With transition-state theory on r2SCAN+rVV10, we obtain for the reaction CH3* + H* → CH4(g) (recombinative desorption) at two neighbouring atoms of a step's edge (Si-CH3 and Si-H) on stepped Si(001)-(2×1) with nonrebonded SB steps, H-terminated except at the reaction site (periodic surface cell, 4.73 nm²) (remark: this method missed its lab check on barriers; a spin crossing wasn't calculated; a state with two lone dangling bonds may have a lower, spin-polarized form) a log₁₀ of the first-order rate constant for barrier crossing at 400 °C, in s⁻¹ of -8.8, a log₁₀ of the first-order rate constant for barrier crossing at 600 °C, in s⁻¹ of -3.8, a log₁₀ of the first-order rate constant for barrier crossing at 800 °C, in s⁻¹ of -0.6 and a log₁₀ of the first-order rate constant for barrier crossing at 1000 °C, in s⁻¹ of 1.5.